Simulation summary

Crystal, Symmetry, System, Method, Remark, Result
YFe2GeSi, I4mm, "+1.5% (001) biaxial strain, out-of-plane dimension fixed", DFT-HSE06, -, density of states within about 0.2 eV of the Fermi level 0.247 states/eV per atom; spin polarisation near the Fermi level -2.75 %
ZrFe2Ga, Fm-3m, -, r²SCAN+SOC, -, "density of states within about 0.2 eV of the Fermi level 0.886 states/eV per atom; largest spin moment on one atom 2.756 μB; largest orbital moment on one atom, in size 0.083 μB"
cubic perovskite BaMoO3, -, biaxially strained by +1.2% in the (001) plane, DFT-r2SCAN, -, "density of states within about 0.2 eV of the Fermi level 0.393 states/eV per atom; energy relative to the unstrained cell 3.382 meV/atom; mean in-plane stress, positive in tension 3.731 GPa"
CdHf3N4, Pm-3m, -, DFT-r2SCAN, -, density of states within about 0.2 eV of the Fermi level 0.157 states/eV per atom
Sc2TiN, Immm, -, AM05, -, density of states within about 0.2 eV of the Fermi level 0.835 states/eV per atom; mean Fermi velocity 2.281 10⁵ m/s
ZrNbSe4, P2/m, -, HSE06+D3(BJ), -, density of states within about 0.2 eV of the Fermi level 0.328 states/eV per atom
Ti5ZnAl4, P4/mmm, -, r²SCAN+rVV10, -, density of states within about 0.2 eV of the Fermi level 0.861 states/eV per atom
Mg4Pt3AuGa2, C2, -, DFT-r2SCAN, -, density of states within about 0.2 eV of the Fermi level 0.304 states/eV per atom
Ca2IrGaN, P4/mmm, -, vdW-DF-cx, -, density of states within about 0.2 eV of the Fermi level 0.488 states/eV per atom
FeCd2Ag, P4/mmm, -, HSE12s, -, density of states within about 0.2 eV of the Fermi level 0.303 states/eV per atom; spin polarisation near the Fermi level -24.74 %; largest spin moment on one atom 3.647 μB
RbCO3, R-3c, biaxially strained by -1.2% in the (11-20) plane, r²SCAN+SOC, "doubtful: the average over energy may be far from the value at the Fermi level itself, and can even change the other way", density of states within about 0.2 eV of the Fermi level 1.103 states/eV per atom
TaPt2, Cmcm, -, r²SCAN+SOC, -, density of states within about 0.2 eV of the Fermi level 0.357 states/eV per atom